Computed values

PBEsol gives La$_{2}$AuZnSi$_{2}$ (#187) a heat of formation of -0.76 eV per atom.
EV93 gives Ba2Cu2BiAs (P-6m2) (1 + 1 superlattice) an average DOS within approximately ±0.4 eV of the Fermi level of 0.252 states/eV per atom.
SOGGA gives Cs2LaScCd2S6 (C2/m) (1 + 1 superlattice) an electron effective mass m* of 1.05 m₀.
r2SCAN predicts that ordered Sn$_{3}$Te$_{0.5}$Se$_{0.5}$ (#25) (superlattice with 2/2 periodicity) has an average volume per atom of 28.9 Å³ per atom.